Computed values

DFT (r2SCAN) run on niobium indium sulfide (NbInS2) (P-6m2, #187), (11-20) facet, 9.8 Å thin film finished: specific surface energy = 1.07 J/m²
DFT (r2SCAN) run on (11-20) AlGeO3 surface (P-31m, #162), 7.3 Å thin film finished: specific surface energy = 1.60 J/m²
DFT (r2SCAN) run on Sr-Tl compound SrTl3 (Pm-3m, #221), (111) facet, 8.4 Å thin film finished: specific surface energy = 0.45 J/m²
optPBE-vdW run on YNi2Al2 (I4/mmm), (100) surface, 8.1 Å film (remark: doubtful: it includes the strain energy of another functional's geometry) finished: specific surface energy = 1.52 J/m²
EAM (force field) run on Fe-Pt-Ni compound Fe3Pt2Ni (C2/m, #12), (100) facet, 12.8 Å thin film finished: specific surface energy = 2.56 J/m²
hybrid DFT (HSE06) run on Cs5AuAs2 (R-3m), (11-20) surface, 12.3 Å film finished: specific surface energy = 0.21 J/m²
SG4 run on Ca-Mg-Ga compound CaMgGa2 (Fm-3m, #225), (110) facet, 4.9 Å thin film (remark: doubtful: it includes the strain energy of another functional's geometry) finished: specific surface energy = 0.72 J/m²
DFT (r2SCAN) run on hafnium palladium silicide (Hf2PdSi2) (Immm, #71), (100) facet, 7.6 Å thin film finished: specific surface energy = 2.32 J/m²